Calculated properties

Task: estimate the rMS-RPBEl result for tetragonal CuAuIn4 in No. 123.
Answer: density of states within about 0.4 eV of the Fermi level 0.309 states/eV per atom

Task: estimate the DFT (r2SCAN) result for tetragonal Sr2Si3Al5 in No. 115.
Answer: resistivity at 300 K 24.9 μΩ cm

Task: estimate the hybrid DFT (HSE06) result for ZnTl2SiSe4 in I-42m.
Answer: theoretical smallest direct gap 1.169 eV

Q: What does WC give for rhombohedral MgCN2 in No. 166 (+1% biaxial strain in the (0001) plane)?
A: The energy relative to the unstrained cell is 0.965 meV/atom and the mean in-plane stress, positive in tension is 1.661 GPa.

Task: estimate the DFT-PBEsol result for monoclinic In2PbBr2I2 in No. 12 (+2.4% biaxial strain in the (100) plane, other dimensions held).
Answer: energy relative to the unstrained cell 4.728 meV/atom and mean in-plane stress, positive in tension 0.799 GPa

Q: What does EAM (force field) give for CoNiCu10 in C2/m?
A: The bulk modulus is 134 GPa.

Task: estimate the DFT (r2SCAN) result for D022 TiAl3 in No. 139.
Answer: density of states within about 0.2 eV of the Fermi level 0.406 states/eV per atom and mean Fermi velocity 5.007 10⁵ m/s

Task: estimate the Stillinger-Weber (force field) result for Cd4Hg2S3TeSe2 in Cm (-2.4% biaxial strain in the (001) plane).
Answer: energy relative to the unstrained cell 11.14 meV/atom and mean in-plane stress, positive in tension -2.829 GPa

Q: What does DFT-PBEsol give for trigonal Sc2O2S in No. 164?
A: The elastic Debye temperature is 629.8 K.

Q: What does rVV10 give for monoclinic ordered Ta0.5Nb0.5Pd2 in No. 12 (remark: doubtful: it includes the strain energy of another functional's geometry)?
A: The energy of mixing from TaPd2 and NbPd2 in the Immm structure is 0.225 meV/atom.

Q: What does DFT (r2SCAN) give for cubic WMn2Ga in No. 225?
A: The lowest optical phonon at the zone centre (negative if imaginary) is 154.1 cm⁻¹.

Task: estimate the DFT-PBEsol result for tetragonal NiAuSn4 in No. 123.
Answer: volume 22.3 Å³ per atom

Q: What does DFT (LDA) give for Ba4N2HI in R-3m (+2.25% uniaxial strain along [0001])?
A: The theoretical smallest direct gap is 1.196 eV.

Q: What does optB88-vdW give for tetragonal Co3CuAl2 in No. 99 (-3% biaxial strain in the (001) plane)?
A: The density of states within about 0.2 eV of the Fermi level is 0.821 states/eV per atom, the spin polarisation near the Fermi level is -42.47 %, the largest spin moment on one atom is 1.291 μB, the energy relative to the unstrained cell is 9.918 meV/atom and the mean in-plane stress, positive in tension is -4.247 GPa.

Q: What does Stillinger-Weber (force field) give for monoclinic ordered Hg0.5Cd0.5S in No. 8 (remark: without LO-TO splitting)?
A: The highest zone-center phonon frequency is 370 cm⁻¹.

Task: estimate the DFT-PBEsol result for tetragonal Cs2K2Mg4SbAs3 in No. 107.
Answer: volume 30.0 Å³ per atom

Q: What does DFT-PBEsol give for In4AsSb3 in Pmm2 (-2% biaxial strain in the (001) plane)?
A: The volume is 32.3 Å³ per atom.

Q: What does BEEF-vdW give for trigonal ordered PtS1.5Te0.5 in No. 156 (+3% biaxial strain in the (0001) plane) (remark: doubtful: it relaxed to a cell whose proportions differ from the given one's by over 8%)?
A: The density of states within about 0.2 eV of the Fermi level is 0.155 states/eV per atom, the energy relative to the unstrained cell is 16.19 meV/atom and the mean in-plane stress, positive in tension is 3.827 GPa.

Q: What does PET-MAD-S 1.6 (machine-learned potential) give for cubic Mo6SiAs in No. 200?
A: The lowest optical phonon at the zone centre (negative if imaginary) is 122.2 cm⁻¹.

Q: What does MACE-MPA-0 (machine-learned potential) give for CdZn6Se7 in R3m?
A: The volume is 24.6 Å³ per atom.

Q: What does DFT-PBEsol give for Sn2PbS2I2 in C2/m?
A: The formation energy is -0.59 eV per atom.

Q: What does rVV10 give for triclinic ZnCdAl2Cl8 in No. 1?
A: The volume is 26.1 Å³ per atom.

Q: What does evGW@r²SCAN give for monoclinic BaSr3Mg2Sb4 in No. 8?
A: The theoretical band gap is 1.62 eV.

Task: estimate the DFT-PBEsol result for rhombohedral Cd4Zn3S5Te2 in No. 160 (-1% biaxial strain in the (0001) plane) (remark: without LO-TO splitting).
Answer: highest zone-center phonon frequency 320 cm⁻¹